Calculated properties

Q: What does rev-vdW-DF2 give for SiCl2(ads) on NbSi2(10-12) with Si termination?
A: The d_min(Si–Nb), adsorbate Si to surface Nb is 2.53 angstrom, the shortest adsorbate-surface Si-Si bond length is 2.57 angstrom and the d(Cl–Si) in the adsorbate is 2.08 angstrom.